Computed values

HSE predicts that TaNb₅AsBi₅ in Imm2, No. 44 has a density of states N(E) averaged over approximately E_F ± 0.4 eV of 0.295 states/eV per atom.